Crystal, Space group, System, Theory, Remark, Result, observed
amorphous InGaZnO4 surface with an OH density of 6.9 nm⁻², -, "reaction O-Ta(NMe2)4* + H2O → O-Ta(NMe2)3(OH)* + HNMe2 (co-reactant's ligand exchange; following O-H* + Ta(NMe2)5 → O-Ta(NMe2)4* + HNMe2; the grafted Ta is bonded to two O of the surface), 1.16 nm² surface cell", r2SCAN+rVV10, one patch of a glass that a learned potential made, "ZPE correction to the activation barrier, relative to the adsorbed state -0.08 eV; difference in zero-point energy between the transition state and the separated reactants 0.04 eV; ZPE shift of the initial-state adsorption energy (before reaction) 0.12 eV; ZPE contribution to the overall reaction energy, with reactants and products both at infinite separation 0.06 eV", -
D022 Al3Hf(112) under a thin melt-quenched TiN layer, -, "layer areal density 45 atoms/nm², average of 2 samples, 116 Å² in-plane cell", DFT (r2SCAN), "not checked against measurements; a learned potential made the layer; so thin a layer can crystallize, which makes the result depend on the cell", k∥-conserving fraction of electron reflection 0.37; proportion of electrons scattered into another band on reflection 0.36, -
CO⁺ + B + 2e⁻ fragmentation channel of gas-phase B(CO) under electron ionization, -, -, B2GP-PLYP-D3(BJ)//ωB97X-D3(BJ), not checked against measurements, thermodynamic threshold energy at 0 K 15.03 eV, -
amorphous Ga-Zn-O with Ga:Zn = 5:1, -, H that isn't a hydroxyl's at interstitial H (charge 0; with a neutral H atom or a hole on O), HSE06 on r2SCAN geometries, a learned potential made the glass; such forms are almost never the stable ones, ¹H hyperfine Fermi contact term (5-site average) 1157 MHz; ¹H isotropic hyperfine coupling a_iso (lowest of 5 sites) 1108 MHz; maximum isotropic ¹H hyperfine coupling constant over 5 sites 1204 MHz; spread (1 s.d.) of the isotropic hyperfine constant a_iso of ¹H among 5 sites 44 MHz, -
Si4O5N2 (amorphous), -, "reaction Si-O + NH3 → Si-NH2 + H-O of one molecule with one Si-O bond, single typical site: bond length 1.62 Å, Si under attack with 3 O and 1 N neighbors, departing O with 2 Si neighbors and a bond angle of 124°", r2SCAN+rVV10, this method missed its lab check on reaction energies; a learned potential made the glass; other bonds change too; the attacked bond doesn't fully break, "reaction free energy ΔG (T = 25 °C, p = 1 bar for each gas) 2.02 eV; reaction free energy ΔG (T = 400 °C, p = 1 bar for each gas) 2.68 eV; reaction free energy ΔG (T = 900 °C, p = 1 bar for each gas) 3.53 eV", -
unsupported 6-cation-layer HfO2 (100) slab cleaved from the antipolar Pbca phase, -, "Miller indices referred to a 10.0 × 5.2 × 5.0 Å cell, 2 HCl adsorbed per 26 Å² surface cell on each side", one-shot HSE06 on r2SCAN+rVV10 orbitals and geometries, not checked against measurements, "surface formation energy (mean of both faces, relative to the crystal and free HCl at 0 K) -0.10 J/m2; energy with respect to the bulk monoclinic (P21/c) phase and isolated HCl at 0 K 29.9 meV per cation; E_rel of the parent crystal (reference: bulk monoclinic P21/c) 56.9 meV per cation; reaction energy per HCl taken up by the bare film (negative if exothermic) -1.688 eV", -
bare (110) face of molybdenum, -, "reaction [C5H7O2]* + Ru(EtCp)2 → EtCp* + [C5H7O2]Ru(EtCp)* (Ru(EtCp)2 = bis(ethylcyclopentadienyl)ruthenium) at a full inhibitor layer of acetylacetone (enol) (bound by Hacac → C5H7O2* + ½ H2; 3.3 per nm²), less one molecule per cell,, cell footprint 1.54 nm², gas pressure set to 10 Pa", transition-state theory on optB88-vdW//r2SCAN+rVV10, "not checked against measurements; from a constrained structure, not a true saddle; the reference layer relaxed to a lower form; with estimated vibrations", base-10 logarithm of the unimolecular rate constant from the adsorbed state in s⁻¹ at 250 °C -33.2, -
gaseous NbCl5(CO)⁻, -, "doublet, anion of: carbonylpentachloroniobium", ωB97X-D3(BJ), -, maximum Cl-Nb-Cl angle 176 degrees, -
otherwise hydrogen-covered silicon (001)-(2×1) surface, -, "reaction PH2C(CH3)3(g) → PHC(CH3)3* + H* (dissociative adsorption) at neighbouring atoms of two dimers in one row (bare Si and bare Si), 2.36 nm² surface cell", ωB97M-V//r2SCAN+rVV10, not checked against measurements, "energy of adsorption before reaction, with negative values for bound states -1.82 eV; overall reaction energy, from the separated reactants to the product -3.09 eV", -
elementary step SiF2I* → SiFI* + F* on the Ni-terminated (100) surface of δ-Ni2Si (axes b < a < c), -, -, harmonic transition-state theory on RPBE//rev-vdW-DF2, a bond is so stretched that an adsorbate may be little more than its pieces, log10 of the forward rate constant in s⁻¹ at 200 °C -0.4; log10 of the forward rate constant in s⁻¹ at 300 °C 1.9; log10 of the forward rate constant in s⁻¹ at 400 °C 3.5, -
sinoite (disilicon dinitride oxide), -, "boron atom occupying a silicon lattice site (B_Si), charge +1, spin 1, about C1 symmetry, nucleus: Si with 1 O at 1.61 Å and 3 N at 1.69 to 1.80 Å, 4.28 Å from the atom with the most spin", r2SCAN on HSE06 geometries, -, N↑ − N↓ in the atom's Voronoi cell -0.005 electrons, -
gas-phase DEA channel Ru(CO)2(NH3) + e⁻ → Ru(CO)2⁻ + NH3, -, -, CCSD(T)//ωB97X-D3(BJ), not checked against measurements, thermodynamic threshold energy at 0 K 0.16 eV, -
amorphous Si3N4 surface with 4.3 NH2 nm⁻² and 4.3 NH nm⁻², -, "tricarbonyl(trimethylenemethane)ruthenium adsorbed on a full inhibitor layer of CF3COOH (bound by CF3COOH + NH2* → C2O2F3* + NH3; 3.4 per nm²), less one molecule per cell,, 1.16 nm² supercell", transition-state theory on r2SCAN+rVV10, not checked against measurements; one patch of a glass that a learned potential made; the slab has a lower form; with estimated vibrations, "kB T² d ln k_des/dT for molecular desorption at 250 °C 0.66 eV; log₁₀ of the Arrhenius prefactor for desorption of the intact molecule, in s⁻¹, at 250 °C 17.6; log10(k_des/s⁻¹) for molecular desorption at 150 °C 9.7; log10(k_des/s⁻¹) for molecular desorption at 250 °C 11.2; log10(k_des/s⁻¹) for molecular desorption at 350 °C 12.2", -
the gas-phase dissociation ZrEtCl3⁻ → ZrEtCl2⁻ (rearranged) + Cl, -, -, ωB97M-V//ωB97X-D3(BJ), not checked against measurements; a ground state's spin is unsure, dissociation energy (T = 0 K) 5.31 eV, -
"layered hexagonal phase of AlN with a chromium cation fraction of 25%, constrained to stay flat", -, "σ = 0, single SQS configuration, Al36Cr12N48", HSE06 on r2SCAN+rVV10 geometries, this method missed its lab check; an electronic state is unsure, calculated bandgap energy (counting any defect levels) 1.78 eV, -
gas-phase reaction Ta(NtBu)(NEt2)3 → Ta(NtBu)H(NEt2)2 + EtN=CHMe, -, -, r2SCAN-D4//PBE0-D3(BJ), not checked against measurements, enthalpy of reaction at 298 K 163.8 kJ/mol, -
reaction cyclo[C(CH3)(SiH)CHCHCHCH]* → (MeCp)* + SiH* on Sc/Si-terminated ScSi(010) (axes c < a < b), -, -, rev-vdW-DF2, not checked against measurements; the program warned about an electronic state, reaction energy with each species adsorbed separately -1.61 eV, -
4H-silicon carbide, -, "boron-oxygen pair (B_C–O_i), 4H polytype, charge +2, spin 1/2, on the quasi-cubic site of C, about Cs symmetry, nucleus: Si with 4 C at 1.88 to 1.90 Å, 2.91 Å from the atom with the most spin", hybrid DFT (HSE06), the isotropic part lacks core polarization, smallest-magnitude principal value of the ²⁹Si hyperfine tensor 3.13 MHz; ²⁹Si hyperfine parameter A2 (principal values ordered by magnitude) 9.52 MHz; ²⁹Si A-tensor eigenvalue of greatest magnitude 10.5 MHz, -
ZrO2 (Pca2₁) doped with Sn at 6.25% of the cation sublattice, -, "σ = 0, single SQS configuration, Zr30Sn2O64", DFT (r2SCAN), -, "tr(ε^S)/3 (static, relative) 26.0; εaa(0) at fixed strain, a being the long axis 21.1; κ along b (static, fixed strain) 27.7; εcc(0) at fixed strain, c being the polar axis 29.0", -
GaAs (gallium(III) arsenide), -, cadmium atom occupying a gallium lattice site (Cd_Ga), r2SCAN with HSE06 band edges + a hydrogenic model with r2SCAN's band mass, "spin-orbit coupling matters here, and is left out; this method missed its lab check", acceptor ionization energy (0/-) 0.03 eV; (0/-) charge transition level below the CBM 1.33 eV, "GaAs (zincblende, F-43m): defect level above the valence band 0.035 eV (for Cd, acceptor, Ga site)"
the gas-phase reaction WOF4(SMe2) → WOF4 + Me2S, -, -, PBE0-D3(BJ), -, reactant W-S distance to the leaving group 2.841 angstrom; total Wiberg-Mayer bond order to the leaving ligand 0.23; relaxed stretching force constant of the bond being broken 53 N/m; total Bader charge of the departing ligand in the reactant complex 0.14 e; unrelaxed electronic dissociation energy 97 kJ/mol, -
gaseous Mo(O)H2⁻, -, "doublet, anion of: dihydridooxomolybdenum", ωB97X-D3(BJ), a ground state's spin is unsure, harmonic vibrational frequency of mode 1 of 6 (ascending order) 362 cm⁻¹; harmonic vibrational frequency of mode 2 of 6 (ascending order) 523 cm⁻¹; harmonic vibrational frequency of mode 3 of 6 (ascending order) 668 cm⁻¹; harmonic vibrational frequency of mode 4 of 6 (ascending order) 1011 cm⁻¹; harmonic vibrational frequency of mode 5 of 6 (ascending order) 1622 cm⁻¹; harmonic vibrational frequency of mode 6 of 6 (ascending order) 1626 cm⁻¹, -
Cl substitutional at the Se site of freestanding single-layer 1T-SnSe2, -, -, r2SCAN+rVV10, "depends on the cell's size; a lower bound, as the guest's own compounds aren't counted; not checked against measurements", "defect formation energy in the neutral charge state, Sn-rich limit, Cl2 gas as the Cl reservoir -1.44 eV; defect formation energy in the neutral charge state, Se-rich limit, Cl2 gas as the Cl reservoir -0.88 eV", -
Os2Al3, I4/mmm, "randomly distributed Al_Os substitutional defects, concentration 15% on the osmium sublattice, 6.0 per 100 sites overall", DFT-PBEsol, -, typical nearest-neighbor distance d(Os–Os) 3.07 angstrom; typical nearest-neighbor distance from Os to Al 2.52 angstrom; typical nearest-neighbor distance d(Al–Al) 2.65 angstrom, -
Sn replacing Zn near the interface of an amorphous Al2O3 layer on amorphous InGaZn4O7, -, "within non-crystalline InGaZn4O7, 2.3 Å from interface no. 1", hybrid DFT (HSE06), one site in one model; shallow levels aren't counted, most stable charge state over the full EF range of the a-InGaZn4O7 bandgap 2 e, -
3R-indium monoselenide, -, arsenic in an interstitial position (As_i), hybrid DFT (HSE06), a lower state may be missing; this method missed its lab check, (+/0) charge transition level above the VBM 0.44 eV; donor ionization energy (+/0) 0.71 eV; acceptor ionization energy (0/-) 0.85 eV; (0/-) charge transition level below the CBM 0.31 eV, -
OH-terminated amorphous SiO2 (4.1 OH nm⁻²), -, "W atom (in F3W; bonded to 3 F, and to 3 O of the surface) of the adsorbed product of the step O-H* + (O)2WF4* → (O)3WF3* + HF (earlier: WF6 binds at O-H and loses F as HF, then the grafted group loses F as HF to another O-H), 0.69 nm⁻² coverage", PBEsol ΔSCF on r2SCAN+rVV10 geometries, "its lab check passed, but had no case like this; one small patch, and a learned potential made the glass; the surface is metastable, as it has a lower form; its calibration, in a metal, may not carry over; the product may have lower forms; less sure, as electrons probably drifted into a level that the hole pulls down; functionals disagree widely; less sure for a transition metal in a compound", tungsten 4f7/2 ionisation energy referred to the adsorbate-free surface's vacuum level after calibration against a single measured line 42.51 eV, -
gas-phase reaction BH3 → BH + H2, -, -, transition-state theory on ωB97M(2)//ωB97M-V, not checked against measurements, log10 of the HPL rate constant k∞ in s⁻¹ at 200 °C -25.8; log10 of the HPL rate constant k∞ in s⁻¹ at 300 °C -18.7; log10 of the HPL rate constant k∞ in s⁻¹ at 400 °C -13.7, -
the gas-phase reaction Cu(dmap)2 → CuH(dmap) + CH3N(CH3)CH2C(CH3)O, -, dmap: 1-dimethylamino-2-propoxide, PBE0-D3(BJ), the same calculation in ωB97M-V missed its lab check on main-group barriers; the saddle lies below the separated products, "activation enthalpy of an individual reaction step at 298 K 143.2 kJ/mol; one-step entropy of activation (298 K, 1 bar) 7 J/(mol K)", -
the gas-phase reaction Sc(Me-amd)3 → Sc(CH3NC(CH3)NCH2)(Me-amd)2 + H, -, "Me-amd: N,N'-dimethylacetamidinate", RPBE//PBE0-D3(BJ), not checked against measurements, enthalpy of reaction at 298 K 324.2 kJ/mol, -
Ru2Al3, I4/mmm, "off-stoichiometric, +0.2 at.% Ru", PBEsol + transition-state theory with r2SCAN vibrations, the same calculation in r2SCAN missed its lab check on diffusion in compounds; uses lower magnetic states in which it wasn't relaxed; a lower path may exist, "Ea(Al, ⊥ c, 300 °C) for net transport, non-tracer 1.92 eV; base-10 logarithm of the in-plane (basal) diffusion coefficient of Al for net transport rather than tracer motion, in cm²/s, at 100 °C -29.8; base-10 logarithm of the in-plane (basal) diffusion coefficient of Al for net transport rather than tracer motion, in cm²/s, at 300 °C -20.7; base-10 logarithm of the in-plane (basal) diffusion coefficient of Al for net transport rather than tracer motion, in cm²/s, at 400 °C -18.2", -
Hf0.5Zr0.5O2 (Pca2₁) doped with Ce at 6.25% of the cation sublattice, -, "film orientation (111), biaxial strain -2%, alloy model: one Hf15Zr15Ce2O64 SQS, domain state: single, tensor axes: 1 = long axis, 3 = P direction from the fluorite reference", r2SCAN+rVV10, not checked against measurements, C11 423 GPa; C22 410 GPa; C33 389 GPa; C23 143 GPa; C13 139 GPa; C12 179 GPa, -